First-principles data

PET-OMAD-S (machine-learned potential) gives beta-tin Ge (I4_1/amd, #141) a softest optical mode frequency at q = 0 (negative if unstable) of 75.83 1/cm.

PBEsol+D3(BJ) gives cubic Ga4C (Pm-3m, #221) a softest optical mode frequency at q = 0 (negative if unstable) of -70.45 1/cm.

r2SCAN predicts that a sheet of MoSSe has a softest optical mode frequency at q = 0 (negative if unstable) of 123.7 1/cm.

PET-OMat-S (machine-learned potential) predicts that orthorhombic Ge2BiIn3S8 (C222, #21) has a softest optical mode frequency at q = 0 (negative if unstable) of -144.6 1/cm.